Simulation summary

According to PBEsol+D3, Cu2In (I4/mmm, no. 139) has a calculated energy band gap of 0.00 eV. According to HSE12s, Ag2CaSe2 (I4/mmm, no. 139) (constrained to the SrAg2Se2 lattice) has a calculated energy band gap of 0.90 eV. According to HSE06 hybrid DFT, AsGa2In3N4 (R3m, no. 160) (uniaxial [0001] strain of +2.25%) has a calculated energy band gap of 0.00 eV. At the HSE06 hybrid DFT level, CdO2S2Zn3 (C2, no. 5) shows a calculated energy band gap of 2.17 eV. According to r2SCAN+rVV10+SOC, BrCl4Cs2ITh (Cm, no. 8) has a calculated energy band gap of 4.11 eV. At the HSE06 hybrid DFT level, CsCu4P3 (R-3m, no. 166) shows a calculated energy band gap of 0.00 eV. According to PBEsol+SOC, Ag2GeMnS4 (I-4, no. 82) has a calculated energy band gap of 0.99 eV. At the optB88-vdW level, Ru2Ge3 (P-4c2) (+1.5% biaxial strain in the (001) plane) shows a calculated energy band gap of 0.27 eV. As measured, unstrained Ru2Ge3 (high-temperature, P-4c2) has a band gap of 0.34 eV (thermal gap). According to r2SCAN meta-GGA, F5GaIn2 (I4mm, no. 107) has a calculated energy band gap of 2.77 eV. At the v2-sregTM level, CGeSn4 (Cm, no. 8) (under an applied pressure of 4.5 GPa) shows a calculated energy band gap of 0.00 eV. At the DD-PBE0 level, 2H-AgGaO2 shows a calculated energy band gap of 1.99 eV. Measurements on AgGaO2 (α, R-3m) find a band gap of 2.4 eV. At the DFT-LDA level, C3Nb2Ta4 (P31m, no. 157) shows a calculated energy band gap of 0.00 eV.